DFT results

Q: What does HSE06 ΔSCF on r2SCAN geometries give for an In atom (with a share of the trapped electrons; neighbours O at 2.09, 2.13, 2.22 and 2.23 Å; nearest metal In at 2.72 Å; 3.64 Å from the defect) at interstitial H (charge -1; as a hydroxyl; nearest metals Ga at 2.4 Å, Zn at 2.6 Å, In at 2.8 Å, Zn at 3.3 Å and Zn at 3.4 Å) in InGaZnO₄ in a low-density amorphous state at 4.75 g/cm³ (remark: not checked against measurements; a learned potential made the glass; metals trap two of the electrons, and in HSE06 such forms are almost never as stable as charge +1; includes a lasting rearrangement of the glass; without the cell's charged background, about 0.2 eV higher per unit of positive charge)?
A: The core-level In 3d binding-energy shift (relative to its element's mean in the defect-free film) is -0.79 eV.